TiWO5 (P4/n)
functional: r2SCAN+U+rVV10
calculated density: 5.72 g cm⁻³
E_compound − E_competing phases: 102 meV/atom

Na2Ba5In8Se5 (I4/mmm)
functional: r2SCAN
calculated density: 5.28 g cm⁻³
E_compound − E_competing phases: 52 meV/atom
energy of cohesion: 3.43 eV per atom
density of states at the Fermi level: 0.20 per eV per atom

Mg2CdTe3 (Pnnm)
functional: r2SCAN+rVV10
calculated density: 4.41 g cm⁻³
E_compound − E_competing phases: 19 meV/atom
energy of cohesion: 2.92 eV per atom

Be31ZnC16 (I-43m)
functional: r2SCAN
calculated density: 2.70 g cm⁻³
E_compound − E_competing phases: 47 meV/atom
energy of cohesion: 5.26 eV per atom